First-principles data

the surface reaction Co(CH2CHCH2)(CO)3* + O* ⟶ Co(CH2CHCH)(CO)3* + OH* on the Co(0001) slab was studied in harmonic transition-state theory on rev-vdW-DF2 (remark: this method missed its lab check on barriers), where its log10 of the forward rate constant in s⁻¹ (200 °C, per site at unit coverages) equals 3.0, its log10 of the forward rate constant in s⁻¹ (300 °C, per site at unit coverages) equals 4.8, its log10 of the forward rate constant in s⁻¹ (400 °C, per site at unit coverages) equals 6.1 and its log10 of the backward rate constant in s⁻¹ (300 °C, per site at unit coverages) equals 2.1.

Within harmonic transition-state theory on optB88-vdW//rev-vdW-DF2, the reaction SiH3SiH2SiH2* → SiH2SiH2* + SiH3* on Si/Ti-terminated C54-TiSi2(131) (axes a < b < c) (remark: the same calculation in rev-vdW-DF2 missed its lab check on barriers; a bond is so stretched that an adsorbate may be little more than its pieces; the path may not begin at the reactant's pose) is found to have a log10 of the forward rate constant in s⁻¹ (200 °C) of 7.9, a log10 of the forward rate constant in s⁻¹ (300 °C) of 8.8 and a log10 of the forward rate constant in s⁻¹ (400 °C) of 9.4.

Within harmonic transition-state theory on RPBE//rev-vdW-DF2, the bond-breaking step that turns adsorbed CH3N(CH3)CCH2 into adsorbed CH3N(CH3)CCH plus hydrogen adatom on Al/Ni-terminated NiAl(110) is found to have a log10 of the forward rate constant in s⁻¹ (200 °C) of 8.5, a log10 of the forward rate constant in s⁻¹ (300 °C) of 9.6, a log10 of the forward rate constant in s⁻¹ (400 °C) of 10.4 and a log10 of the backward rate constant in s⁻¹ (300 °C, per site at unit coverages) of 6.2.

Within harmonic transition-state theory on RPBE//rev-vdW-DF2, the dissociation of Al(N(CH3)2)F* into Al(N(CH3)2)* and F* on Al/Co-terminated CoAl(110) is found to have a log10 of the forward rate constant in s⁻¹ (200 °C) of 5.6, a log10 of the forward rate constant in s⁻¹ (300 °C) of 7.1, a log10 of the forward rate constant in s⁻¹ (400 °C) of 8.1 and a log10 of the backward rate constant in s⁻¹ (300 °C, per site at unit coverages) of 11.8.

Within harmonic transition-state theory on rev-vdW-DF2, the bond-breaking step that turns adsorbed Hf(NH)I into adsorbed HfNI plus hydrogen adatom on Hf/N-terminated HfN(100) (remark: this method missed its lab check on barriers; the program warned about an electronic state; the barrier may be too low, as DFT didn't follow the whole path) is found to have a log10 of the forward rate constant in s⁻¹ (200 °C) of 2.4, a log10 of the forward rate constant in s⁻¹ (300 °C) of 4.2, a log10 of the forward rate constant in s⁻¹ (400 °C) of 5.5 and a log10 of the backward rate constant in s⁻¹ (300 °C, per site at unit coverages) of 7.4.

Within harmonic transition-state theory on optB88-vdW//rev-vdW-DF2, SiF2I(ads) → SiFI(ads) + F(ads) on Si-terminated NbSi2(10-12) (remark: the same calculation in rev-vdW-DF2 missed its lab check on barriers) is found to have a log10 of the forward rate constant in s⁻¹ (200 °C) of 6.4, a log10 of the forward rate constant in s⁻¹ (300 °C) of 7.5, a log10 of the forward rate constant in s⁻¹ (400 °C) of 8.2 and a log10 of the backward rate constant in s⁻¹ (300 °C, per site at unit coverages) of 10.8.

COH(ads) → CO(ads) + H(ads) on Al-terminated Al3Ta(110) was studied in harmonic transition-state theory on optB88-vdW//rev-vdW-DF2 (remark: the same calculation in rev-vdW-DF2 missed its lab check on barriers), where its log10 of the forward rate constant in s⁻¹ (200 °C) equals 6.0, its log10 of the forward rate constant in s⁻¹ (300 °C) equals 7.3 and its log10 of the forward rate constant in s⁻¹ (400 °C) equals 8.2.

Within harmonic transition-state theory on rev-vdW-DF2, the reaction Sc(Cp)* + H* → Sc* + CpH* on Sc/Si-terminated ScSi(010) (axes c < a < b) (remark: this method missed its lab check on barriers; the program warned about an electronic state; the saddle is only one stage's, and another may be higher; DFT didn't follow the whole path) is found to have a log10 of the forward rate constant in s⁻¹ (200 °C, per site at unit coverages) of -10.4, a log10 of the forward rate constant in s⁻¹ (300 °C, per site at unit coverages) of -6.4, a log10 of the forward rate constant in s⁻¹ (400 °C, per site at unit coverages) of -3.5 and a log10 of the backward rate constant in s⁻¹ (300 °C, per site at unit coverages) of 9.7.